SrTaCN (space group P4/nmm) / r2SCAN+rVV10 / net moment 0.00 μB/atom
WHfC₂ (space group No. 141) / r2SCAN / net moment 0.00 μB/atom
boron phosphide (BP) (space group No. 160) / HSE06 / net moment 0.00 μB/atom
strontium nickelate (SrNiO₃) (space group No. 185) / r2SCAN+U / net moment 0.00 μB/atom
ZnSi2CN2 (space group P63mc) / r2SCAN+rVV10 / net moment 0.00 μB/atom
Bi₂NiFeMn₃ (space group No. 46) / r2SCAN / net moment 2.16 μB/atom
ZrLu₄N₄ (space group No. 12) / r2SCAN / net moment 0.00 μB/atom
BiRu₄Sc₃ (space group No. 229) / r2SCAN+rVV10 / net moment 0.00 μB/atom
AuBi₂Te₅ (space group No. 166) / r2SCAN+rVV10 / net moment 0.00 μB/atom
Tb6Zr6N11 (space group R-3m) / r2SCAN (remark: 4f moments left out; the magnetic order is undecided) / net moment 0.02 μB/atom
Zn₃La₃As₃N₂ (space group No. 11) / r2SCAN+rVV10 / net moment 0.00 μB/atom
VTiO₄ (space group No. 82) / r2SCAN+U (remark: the magnetic order is undecided) / net moment 0.17 μB/atom
Ag₈Sb₆O₁₉ (space group No. 197) / r2SCAN / net moment 0.00 μB/atom
GeSi₈As₃ (space group No. 156) / HSE06 / net moment 0.00 μB/atom
rock-salt scandium phosphide (space group No. 225) / r2SCAN+rVV10 / net moment 0.00 μB/atom
Ti₆Al₆Mg₁₁O₃₂ (space group No. 166) / HSE06 / net moment 0.00 μB/atom
ZrMgCl₆ (space group No. 163) / r2SCAN+rVV10 / net moment 0.00 μB/atom
Ta₇AuLi₄O₂₂ (space group No. 148) / r2SCANh / net moment 0.00 μB/atom
Co₄Cu₃CaO₁₂ (space group No. 204) / r2SCAN (remark: the magnetic order is undecided) / net moment 0.05 μB/atom
CoFeHf (space group No. 74) / r2SCAN / net moment 0.97 μB/atom
ThY₂CsAs₂Te₂ (space group No. 166) / r2SCAN / net moment 0.00 μB/atom
InLiNa₄O₄ (space group No. 59) / r2SCAN / net moment 0.00 μB/atom
Li₄Cs₈Ge₁₂SbAs₃ (space group No. 146) / r2SCAN / net moment 0.00 μB/atom
GaCuCl₄ (space group No. 112) / r2SCAN+rVV10 / net moment 0.00 μB/atom
Ir₂LaCa₄ICl (space group No. 140) / r2SCAN / net moment 0.00 μB/atom
NbBaCN (space group No. 129) / r2SCAN / net moment 0.00 μB/atom
V₂Mg₄O₉ (space group No. 165) / r2SCAN / net moment 0.00 μB/atom
Ag2CdSiTe3Se (space group Cm) / r2SCAN+rVV10 / net moment 0.00 μB/atom
KRhGeSeS3 (space group R-3) / r2SCAN / net moment 0.00 μB/atom
Pu2C3-type yttrium sesquicarbide / r2SCAN / net moment 0.00 μB/atom
Nb₃CuPb₂O₁₀ (space group No. 141) / r2SCAN / net moment 0.00 μB/atom
Nb₂Ti₂C₃As (space group No. 194) / PBEsol / net moment 0.00 μB/atom